At the r2SCAN level, tetragonal HgCd2MgTe4 in #111 (remark: without LO-TO splitting) shows a top optical phonon of 246 cm⁻¹.
At the r2SCAN+D3(BJ) level, Al2Ge2O7 in C2/m (remark: without LO-TO splitting) shows a top optical phonon of 1149 cm⁻¹.
According to PBEsol, orthorhombic Sn8AuAg in #21 (remark: without LO-TO splitting) has a top optical phonon of 148 cm⁻¹.
According to rVV10, monoclinic SbTe2 in #12 (remark: without LO-TO splitting) has a top optical phonon of 159 cm⁻¹.
According to PET-OMat-S (machine-learned potential), cubic Ta4GeSn3 in #215 (remark: without LO-TO splitting) has a top optical phonon of 240 cm⁻¹.
At the PBEsol level, Al2ZnGeN4 in I-4 (remark: without LO-TO splitting) shows a top optical phonon of 721 cm⁻¹.
According to HSEsol, trigonal AgYSeS in #156 (remark: without LO-TO splitting) has a top optical phonon of 335 cm⁻¹.
According to r2SCAN+rVV10, monoclinic Ga2Hg2S3Se in #8 (remark: without LO-TO splitting) has a top optical phonon of 349 cm⁻¹.
According to MACE-MPA-0 (machine-learned potential), Mo2PtRh in I4/mmm (remark: without LO-TO splitting) has a top optical phonon of 179 cm⁻¹.
According to PBEsol, trigonal Co2TiP2 in #164 (remark: without LO-TO splitting) has a top optical phonon of 434 cm⁻¹.
According to r2SCAN, tetragonal PdBa3O4 in #139 (remark: without LO-TO splitting) has a top optical phonon of 589 cm⁻¹.
According to SevenNet-l3i5 (machine-learned potential), trigonal Zn2LaMgGe2 in #164 (remark: without LO-TO splitting) has a top optical phonon of 201 cm⁻¹.
According to MACE-MPA-0 (machine-learned potential), MgZr3N in Pm-3m (remark: without LO-TO splitting) has a top optical phonon of 405 cm⁻¹.
At the r2SCAN level, cubic InZnCu in #216 (remark: without LO-TO splitting) shows a top optical phonon of 183 cm⁻¹.
According to rVV10, trigonal Ta2PtS3Se3 in #156 (remark: without LO-TO splitting) has a top optical phonon of 331 cm⁻¹.
According to PET-OMAD-S (machine-learned potential), AlTa3C2 MAX phase (under uniaxial strain of +0.5% in the [1-100] direction) (remark: without LO-TO splitting) has a top optical phonon of 653 cm⁻¹.